Q: What does HISS give for AuCu$_{2}$Zn (space group I-4m2)?
A: The average volume per atom is 14 Å³/atom.